{"formula": "elementary step SiH3* + * → SiH2* + H* on W(110)", "xc": "r2SCAN+rVV10//rev-vdW-DF2", "remark": "the same calculation in rev-vdW-DF2 missed its lab check", "energy barrier for the surface reaction from the adsorbed initial state [eV]": 0.05}
{"formula": "the reaction cyclo[C(CHC)CCHCHCH]* → CCHCHCHCCHC* on Rh(211)", "xc": "optB88-vdW//rev-vdW-DF2", "remark": "the same calculation in rev-vdW-DF2 missed its lab check", "energy barrier for the surface reaction from the adsorbed initial state [eV]": 0.99}